We ran rev-vdW-DF2 on the reaction Ru(chd)(CO)3* → Ru(cyclo[CH2CHCHCHCHCH])(CO)3* + H* on Ru(0001) precovered with 5.0 O per nm² (1.59 nm² cell, chd: 1,3-cyclohexadiene) (remark: the barrier may be too high, as the path starts above the reactants' lowest state) and found that its C-H distance in the transition state (breaking bond) is 1.41 Å, its magnitude of the transition state's imaginary frequency (rigid slab) is 548 cm-1, its net Bader charge on the adsorbate in the transition state is -0.68 e and its zero-point correction to the forward barrier is -0.18 eV.